According to DFT-LDA, a S(Se) center (site 1 of 3) in alpha-As2Se3 (site fraction 1/24) (remark: doubtful: it relaxed to a cell whose proportions differ from the given one's by over 8%) has a substitution energy of -0.28 eV. According to r²SCAN+SOC, an Ag(Rh) center in In9Rh2Ba (#191) (site fraction 1/4) has a substitution energy of 2.24 eV. At the PET-OMat-S (machine-learned potential) level, a Zn(Au) center (next to 1 Au, 4 Bi, 4 Cu and 1 Sn) in BiSnCu2Au2 (#107) (site fraction 1/10) shows a substitution energy of 0.20 eV. According to r²SCAN+rVV10, a Sn(Pb) center (site 2 of 7) in Pb7S3Se3Te (#8) (site fraction 1/21) has a substitution energy of 0.52 eV. At the r2SCAN meta-GGA level, Rh substituting for Pt in Sr2PtH4 (I4/mmm) (1 in 5) shows a substitution energy of 1.99 eV. At the MACE-MPA-0 (machine-learned potential) level, a Ta(Cu) center in eta-carbide-type Cu2Ti4O (site fraction 1/8) shows a substitution energy of 1.22 eV. At the TM level, Sn substituting for Si in AlSiCN (P3m1) (1 in 18) (remark: doubtful: it includes the strain energy of another functional's geometry) shows a substitution energy of 3.07 eV. According to GGA-PBEsol, a Se(P) center (site 2 of 2) in Ga2InPAs2 (#156) (site fraction 1/8) (remark: doubtful) has a substitution energy of -0.04 eV. According to GGA-PBEsol, a Li(Ni) center in L12 Ni3Mn (site fraction 1/24) has a substitution energy of 0.60 eV. According to r2SCAN meta-GGA, a Re(W) center (next to 4 Mo and 4 W) in MoW2Nb (#216) (site fraction 1/16) has a substitution energy of -0.31 eV. According to r2SCAN meta-GGA, an As(S) center in Rh2PtS4 (#141) (site fraction 1/16) has a substitution energy of 0.49 eV. According to r2SCAN meta-GGA, a W(Ca) center in CaF2 (#62) (site fraction 1/8) has a substitution energy of 10.18 eV.